DFT results

Calculations on monoclinic GeP4 in P2_1/c with HSE06 yield a calculated band gap of 0.00 eV.